Simulation summary

| compound | symmetry | case | theory | average nearest-neighbor outward relaxation at the defect site [Å] | largest host-atom relaxation distance [Å] |
|---|---|---|---|---|---|
| TiSiO4 | Cmmm | neutral O vacancy (next to 1 Si and 2 Ti), 24-atom cell | DFT (PBEsol) | 0.252 | 0.318 |
| TiMg₂GeO₆ | R3 | neutral Ti vacancy, 40-atom cell | DFT (PBEsol) | 0.215 | 0.304 |
| Zn₆S₅Se | P3m1 | neutral Zn vacancy (site 5 of 6), 36-atom cell | DFT (PBE) | -0.151 | 0.185 |
| iron diarsenide | Pnnm | neutral As-on-Fe antisite, 24-atom cell | DFT (PBEsol) | 0.195 | 0.233 |
| ZrHf₃O₈ | P4̄m2 | neutral Zr-on-Hf antisite (site 1 of 2), 48-atom cell | DFT (PBEsol) | 0.018 | 0.019 |
| Hf3Ge2 | P4/mbm | neutral Hf vacancy (6-fold site), 30-atom cell | DFT (r2SCAN) | -0.052 | 0.121 |
| NaSbSeTe | R3m | neutral Se-on-Sb antisite, 28-atom cell | DFT (PBEsol) | 0.074 | 0.186 |
| In₂Sc₅N₇ | C2/m | neutral In-on-N antisite (site 2 of 4), 28-atom cell | DFT (PBEsol) | 0.268 | 0.303 |